Calculated properties

| crystal | case | method | remark | lower bound of log10 of the TaN(100)-to-SiOCH uptake-rate ratio at 250 °C | lower bound of log10 of the TaN(100)-to-SiOCH uptake-rate ratio at 350 °C | log10(r_TaN(100)/r_SiOCH) upper bound (250 °C) | log10(r_TaN(100)/r_SiOCH) upper bound (350 °C) |
|---|---|---|---|---|---|---|---|
| bare cubic TaN(100), distorted versus methylated amorphous SiO2 (a model of SiOCH), with 2.8 Si-CH3 and 1.4 OH per nm² | initial uptake of tricarbonyl(2,3-dimethylbutadiene)ruthenium with no inhibitor, p_precursor = 10 Pa | transition-state theory on optB88-vdW//r2SCAN+rVV10 (no better than guessing on published processes) | r2SCAN+rVV10 missed its lab check on sticking probabilities; first steps on ideal surfaces, not a film's selectivity; one patch of a glass that a learned potential made; the limits are for a further step that takes 1 s or no time; the slab may have a lower form; this approach missed its lab check on selectivity; uptake on SiOCH may be too low; uptake on TaN(100) may be too high | 9.7 | 9.2 | 11.5 | 11.7 |